Calculated properties

## GdCdAsO [P4/nmm], -2.4% biaxial strain in the (001) plane
HLE17 results
highest spin moment of any atom: 6.580 μ_B

## SrLaCu2Ge12 [I4/mmm], +1% biaxial strain in the (100) plane
DFT (PBEsol) results
D(E) averaged from about 0.4 eV below to about 0.4 eV above E_F: 0.445 states/eV per atom
strain energy per atom: -0.345 meV per atom
⟨σ_∥⟩ (tension positive): 0.048 GPa

## Rb4F3Br [Pmmm]
vdW-DF-cx results
remark: without LO-TO splitting
highest optical phonon frequency at Γ: 215 1/cm

## HfPtS3Te [P3m1], +3% uniaxial strain along [0001]
rev-vdW-DF2 results
remark: doubtful: the gap is so narrow that the bands may be inverted
hole effective mass (harmonic mean over directions): 2.119 m₀

## Mn2Te [Cmcm]
HISS results
remark: not the ground state
highest spin moment of any atom: 3.961 μ_B

## Ga2CrTeO8 [Cmmm], +1.2% biaxial strain in the (001) plane
TM results
volume per atom: 10.5 A^3/atom

## Ta2NbAsO10 [Cm]
PET-OMat-S (machine-learned potential) results
remark: without LO-TO splitting
highest optical phonon frequency at Γ: 957 1/cm

## In3BN2P2 [P3m1]
DFT (PBEsol) results
volume per atom: 16.8 A^3/atom

## C4OS5 [Pc], at 2 GPa
HSE06+D3 results
distance from C to its farthest first-shell neighbor: 1.720 Å
relative volume change: -14.98 %

## Sr5Ag [P4/mmm]
HSE06 hybrid DFT results
D(E) averaged from about 0.2 eV below to about 0.2 eV above E_F: 0.926 states/eV per atom

## Au2SnSb [P4/mmm]
r2SCAN meta-GGA results
theoretical density: 11.38 g/cc
average nearest-neighbour interatomic distance: 2.846 Å

## ZnMoH6 [R-3m]
r2SCAN meta-GGA results
volume per atom: 6.2 A^3/atom

## RbPbRhF6 [F-43m], at 6 GPa
DFT-LDA results
average electron effective mass: 0.91 m₀

## In2Al4As3Bi3 [P3m1], on the lattice of In2Al4As3Sb3
r2SCAN meta-GGA results
elastic tensor component C44: 23.51 GPa
ν_H: 0.311
longitudinal sound velocity v_l (polycrystalline): 4.093 km s⁻¹
polycrystalline transverse sound velocity: 2.145 km s⁻¹
θ_D from the mean sound velocity: 235.4 K

## ordered Sc0.125Al0.75Ga0.125N [P3m1], +3.6% uniaxial strain along [0001], other dimensions held
DD-RSH-CAM results
calculated smallest direct gap: 4.786 eV
median photon energy hν for optical transitions: 10.34 eV

## cesium vanadium trichloride (CsVCl3) [P63/mmc]
rSCAN results
highest spin moment of any atom: 2.618 μ_B
lab value: ordered moment 1.9 μB (CsNiCl3 type, single crystal, for V, extrapolated to 0 K)

## Zr2N2O [I4/mmm]
DFT (PBEsol) results
Hill shear modulus: 38.62 GPa
Young's modulus (Voigt–Reuss–Hill average): 107.1 GPa
ω_max(Γ) of the simulation cell: 817.9 1/cm
ν_H: 0.386
longitudinal sound velocity v_l (polycrystalline): 6.971 km s⁻¹
polycrystalline transverse sound velocity: 3.003 km s⁻¹

## WRu3NiSi5 [P4mm]
MACE-MPA-0 (machine-learned potential) results
volume per atom: 12.6 A^3/atom

## In2GaBN4 [I-42m]
DFT (PBEsol) results
elastic tensor component C33: 293.9 GPa
elastic tensor component C44: 117.6 GPa
ν_H: 0.284
longitudinal sound velocity v_l (polycrystalline): 6.852 km s⁻¹
polycrystalline transverse sound velocity: 3.764 km s⁻¹
θ_D from the mean sound velocity: 553.8 K

## ordered In0.5Al0.5Te [I-42d]
r2SCAN meta-GGA results
hole effective mass (harmonic mean over directions): 0.530 m₀

## RaSnCl6 [R-3]
r2SCAN meta-GGA results
enthalpy of formation: -1.79 eV per atom

## lanthanum orthoantimonate (LaSbO4) [I41/a]
SOGGA11-X results
calculated smallest direct gap: 6.816 eV

## ScMgAg2Au3 [C2]
HSE12s results
volume per atom: 18.7 A^3/atom

## WTa [Cmm2]
r2SCAN meta-GGA results
volume per atom: 16.9 A^3/atom